Calculated properties

PBEsol+DMFT run on Fe2CoNi8 (C2/m) finished: theoretical band gap Eg = 0.00 eV
SevenNet-l3i5 (machine-learned potential) run on tetragonal AsBiNa2Zn2 (P-4m2, #115) (remark: doubtful: the cell is unstable against strain in DFT) finished: elastic stiffness c11 = 29.73 GPa, elastic stiffness c12 = 27.06 GPa, elastic stiffness c13 = 19.30 GPa, elastic stiffness c33 = 47.12 GPa, elastic stiffness c44 = -8.62 GPa